DFT results

Crystal & Symmetry & Method & Real part of the dielectric function at 633 nm & ε$_2$ at 633 nm \\
\hline
Ru$_4$VNb$_3$ & P4/mmm, tetragonal & DFT-r2SCAN & 8.0 & 31 \\
Ga$_4$ZnRh & I4/mcm, tetragonal & DFT-r2SCAN & -4.4 & 16 \\
Ti3VN4 & Pm-3m & DFT-r2SCAN & -11 & 13 \\
Al$_5$Ta$_3$ & Cmmm, orthorhombic & DFT-r2SCAN & -1.9 & 20 \\
AuPtMg & Cm, monoclinic & DFT-r2SCAN & -6.2 & 17 \\
InPd$_4$Y & F$\bar{4}$3m, cubic & DFT-r2SCAN & -2.8 & 20 \\
Pt$_2$BaGe$_2$ & C2/c, monoclinic & DFT-r2SCAN & 0.23 & 14 \\
MoTa$_2$Si$_2$ & P4/mbm, tetragonal & DFT-r2SCAN & 0.39 & 20 \\